r2SCAN with spin–orbit coupling predicts that free carriers (electrons) in monoclinic KCu3Se2 (C2/m, monoclinic) (remark: The undoped crystal's own electrons and holes change the coefficient by 10 μV/K or more up to 10¹⁸ per cm³ at 600 K and up to 10¹⁹ at 900 K, and the second set's often at heavier doping and lower temperature too. Those values hang on the gap, and on giving electrons and holes the same relaxation time. r2SCAN usually makes a gap too narrow. HSE06 gives these bands a gap of 1.02 eV) has a maximum PF/τ at 300 K of 1.7 ×10¹⁰ W/(m K² s), a maximum PF/τ at 600 K of 5.3 ×10¹⁰ W/(m K² s) and a maximum PF/τ at 900 K of 10 ×10¹⁰ W/(m K² s). r2SCAN+rVV10 predicts that tetragonal BaAl2Te4 (P4/nbm, tetragonal) (at a temperature of 300 K) has a grain-interior phonon thermal conductivity parallel to a at 100 nm grain size of 1.1 W/m-K, a b-axis κ_ph within one 100 nm crystallite of 1.1 W/m-K and a κ_L ∥ c (within one 100 nm grain) of 2.2 W/m-K. r2SCAN predicts that monoclinic tungsten mononitride (Cm, monoclinic) has a λ of 0.14, a share of the total EPC constant due to the three lowest-frequency phonon branches of 43 %, a superconducting transition temperature of 0.00 K, a T_c^aniso of 0.00 K, an electronic heat capacity coefficient renormalised by electron-phonon coupling of 0.55 mJ/(K² mol of formula units) and a DOS at E_F summed over both spin channels of 0.10 per eV per atom. r2SCAN gives rhombohedral BiNb3(PO4)6 (R3, rhombohedral) (remark: signs depend on the cell's orientation) a piezoelectric polarisation per unit strain, e11 of 0.01 C/m2, a piezoelectric polarisation per unit strain, e14 of 0.05 C/m2, a piezoelectric polarisation per unit strain, e15 of 0.07 C/m2, a piezoelectric polarisation per unit strain, e22 of 0.13 C/m2, a piezoelectric polarisation per unit strain, e31 of 0.24 C/m2 and a piezoelectric polarisation per unit strain, e33 of 0.07 C/m2. HSE06 with spin–orbit coupling gives hole carriers in monoclinic ZnSnSbAs (Cc, monoclinic) a thermopower S with 1e+18 carriers/cm³ at 900 K of 116 μV K⁻¹, a thermopower S with 1e+19 carriers/cm³ at 900 K of 338 μV K⁻¹, a thermopower S with 1e+20 carriers/cm³ at 900 K of 187 μV K⁻¹ and a thermopower S with 1e+21 carriers/cm³ at 900 K of 80 μV K⁻¹. r2SCAN+U predicts that monoclinic BiCrAsO6 (C2, monoclinic) has a magnetization M of 0.00 μ_B/atom. r2SCAN gives LiCl (P63mc) (remark: signs depend on the cell's orientation) an electronic term of the EO tensor element r33 of 0.36 pm/V, an electronic term of the EO tensor element r13 of -0.08 pm/V and an electronic term of the EO tensor element r51 of -0.08 pm/V. r2SCAN gives Gd3CuO6 (P-1) (remark: without LO-TO splitting) a highest phonon wavenumber at q = 0 (without LO–TO splitting) of 633 cm⁻¹.